First-principles data

compound	symmetry	case	theory	remark	result
CMgN2	R-3m	-	TM	-	volume 11 Å³ per atom
Cu2NiO2Se2Sr2	I4/mmm	-	r2SCAN+rVV10	-	volume 16 Å³ per atom
FeNi2Te4	C2/m	under 10 GPa	DFT (PBEsol)	-	volume 18 Å³ per atom
In2LiSbTe2	I-4m2	(110) biaxial strain, ε = -0.75%	HSE06 hybrid DFT	-	lowest optical phonon at the zone centre (negative if imaginary) 41.15 cm⁻¹
Zr4C3N	P4/mmm	-	HSE12	-	calculated band gap 0.0 eV
TaVSn2	Imm2	-	r2SCAN meta-GGA	-	energy of formation 0.0 eV per atom
AsCa4ClSe2	I4/mmm	-	r2SCAN+D3(BJ)	-	calculated smallest direct gap 1.759 eV
In2NP	P3m1	(0001) biaxial strain, ε = -0.75%	DFT (PBEsol)	-	volume 20 Å³ per atom
AgCuIn2Te4	I-42m	(001) biaxial strain, ε = +2%	r2SCAN meta-GGA	-	lowest optical phonon at the zone centre (negative if imaginary) 38.16 cm⁻¹
SeO2	Pmc21	+3% uniaxial strain along [010], other dimensions held	DD-r2SCANH	-	calculated smallest direct gap 6.777 eV
I4SeTl2	I4/mmm	-	r2SCAN meta-GGA	-	mean electron mass 0.46 electron masses
IrRh3	Pmmm	-	DFT (PBEsol)	-	electron-phonon coupling constant λ 0.374; electrons' mean free path at 300 K 7.463 nm
TiCoGe	P-62m	-	r2SCAN meta-GGA	doubtful: the cells may be in different spin or electronic states, so their differences needn't come from the stated change	density of states within about 0.2 eV of the Fermi level 0.593 states/eV per atom; spin polarisation near the Fermi level 11.25 %; largest spin moment on one atom 0.671 μB
AlAsGaSb	Pmc21	-	PET-MAD-S 1.6+D3(BJ) (machine-learned potential)	-	elastic Debye temperature 303.9 K
wurtzite MgSe	-	(10-10) biaxial strain, ε = -4.5%	r2SCAN+rVV10	-	volume 25 Å³ per atom
NbNi3	Pmmn	ε_biax = +1.6% in the (010) plane, all other strains zero	DFT (PBEsol)	without LO-TO splitting	top optical phonon 256 cm⁻¹
MoRu9W2	P-3m1	-	PET-MAD-S 1.6 (machine-learned potential)	-	shear modulus (Hill average) 119.0 GPa; Young's modulus (Hill average) 309.4 GPa; elastic constant C11 464.8 GPa; elastic constant C12 174.9 GPa; elastic constant C13 133.0 GPa; elastic constant C33 506.4 GPa
Mg3N2	R-3c	+0.5% [0001] uniaxial strain	DFT (PBEsol)	-	volume 12 Å³ per atom
AlAsGa4Sb4	R3m	-	DFT (PBEsol)	-	volume 28 Å³ per atom
O6Sc2SiZn	R3	-	rigid-ion Morse (force field)	-	volume 10 Å³ per atom
Ag2BaSb4	Fddd	-	DFT (PBEsol)	-	density 6.792 g/cm³; mean distance to the nearest neighbour 2.809 Å; lattice constant c 23.75 Å; mean distance from the Sb site to its 3 nearest neighbours 2.819 Å
CaNi3Al2	P6/mmm	-	DFT (PBEsol)	-	density of states within about 0.2 eV of the Fermi level 0.346 states/eV per atom; shear modulus (Hill average) 70.87 GPa; Young's modulus (Hill average) 176.6 GPa; elastic constant C11 191.5 GPa; elastic constant C12 56.56 GPa; elastic constant C13 78.49 GPa
InAu2Sb	Pm	-	MACE-MPA-0 (machine-learned potential)	-	bulk modulus 68 GPa
BaSrCdMoO6	F-43m	on the lattice of BaSrZnMoO6	HSE06 hybrid DFT	-	calculated smallest direct gap 3.822 eV